{"formula": "trigonal WVCN", "sg": "#156", "xc": "DFT-PBEsol", "cell volume per atom [Å^3/atom]": 9}
{"formula": "monoclinic ordered Ba₀.₅Ca₀.₅Ag₂S₂", "sg": "#12", "xc": "DFT-PBEsol", "cell volume per atom [Å^3/atom]": 21}
{"formula": "monoclinic Hf₂La₂O₇", "sg": "#12", "xc": "MACE-MPA-0 (machine-learned potential)", "cell volume per atom [Å^3/atom]": 18}
{"formula": "cubic PbMo₃", "sg": "#223", "xc": "SG4", "cell volume per atom [Å^3/atom]": 17}
{"formula": "orthorhombic Al₂NP", "sg": "#26", "xc": "SevenNet-l3i5+D3(BJ) (machine-learned potential)", "cell volume per atom [Å^3/atom]": 14}
{"formula": "orthorhombic Ga₅ZnTi₂", "sg": "#65", "xc": "hybrid DFT (HSE06)", "cell volume per atom [Å^3/atom]": 16}
{"formula": "tetragonal AlZn₂Pt", "sg": "#123", "xc": "DFT-PBEsol", "cell volume per atom [Å^3/atom]": 14}
{"formula": "CaSnTi2O6", "sg": "Amm2", "xc": "DFT (LDA)", "cell volume per atom [Å^3/atom]": 12}